Formula & Symmetry & Case & Theory & Remark & Result \\
\hline
AgInBi & Imm2 & -1% uniaxial strain along [010] & DFT (r2SCAN) & - & volume 25.1 Å³ per atom \\
ordered Ge$_{0.75}$Si$_{0.25}$O$_{2}$ & C2/m & +1% uniaxial strain along [001] & LAK & - & effective mass of electrons 0.31 m_0 \\
SnSi$_{3}$C$_{2}$Ge$_{2}$ & Pmm2 & - & DFT (LDA) & - & mean density of states in a window of roughly ±0.2 eV centred on E$_{F}$ 0.221 states/eV per atom \\
BiSbS3 & R3m & - & DFT (LDA) & - & E$_{form}$ -0.34 eV per atom \\
EuAlGe & P$\bar{6}$m2 & - & DFT-PBEsol & - & magnetic moment per atom 2.32 Bohr magnetons per atom \\
PtNi$_{3}$Si$_{4}$ & Pm & -0.5% biaxial strain in the (001) plane & PET-OMat-S (machine-learned potential) & - & strain-induced change in total energy 0.537 meV atom⁻¹; average in-plane stress (tensile positive) -1.311 GPa \\
Pt$_{2}$Co$_{2}$GeSi$_{3}$ & Pm & - & optB86b-vdW & doubtful: it includes the strain energy of another functional's geometry & E$_{form}$ -0.56 eV per atom \\
ordered HgS$_{0.75}$Se$_{0.25}$ & C2/m & - & r2SCAN+rVV10 & doubtful: it includes the strain energy of another functional's geometry & E$_{form}$ -0.12 eV per atom \\
Zr & Fm-3m & - & AM05 & doubtful: it includes the strain energy of another functional's geometry & energy relative to bcc -24.57 meV atom⁻¹ \\
MgCdSnGeO$_{6}$ & R3 & - & DFT (r2SCAN) & - & orientationally averaged effective hole mass (harmonic average) 1.956 m_0 \\
IrPdSi$_{2}$ & Pmn2$_{1}$ & -3% biaxial strain in the (001) plane & DFT (r2SCAN) & - & mean density of states in a window of roughly ±0.2 eV centred on E$_{F}$ 0.165 states/eV per atom; strain-induced change in total energy 31.07 meV atom⁻¹; average in-plane stress (tensile positive) -11.85 GPa \\
ScGaAl2N4 & Pm & - & DFT-PBE & - & effective mass of electrons 0.27 m_0 \\
ordered Cs$_{0.6}$Na$_{0.4}$Cl & P4/mmm & - & HSE06@PBE & - & computed lowest direct bandgap 5.652 eV \\
Sb$_{3}$GaSe$_{4}$Te$_{2}$ & - & freestanding sheet & DFT-PBE & - & computed lowest direct bandgap 0.586 eV \\
CuGaAsCl & Cc & -0.75% uniaxial strain along [010] & DFT-PBE & - & cell parameter a 8.524 Å; b 7.840 Å; lattice constant c 7.067 Å; density ρ 4.172 g/cm3; nearest-neighbor distance averaged over all atoms 2.341 Å; smallest first-neighbour distance of chlorine 2.304 Å \\
TiAl & P4/nmm & +1% uniaxial strain along [110] & RPBE & - & mean density of states in a window of roughly ±0.2 eV centred on E$_{F}$ 0.984 states/eV per atom; tension-positive uniaxial stress 0.846 GPa \\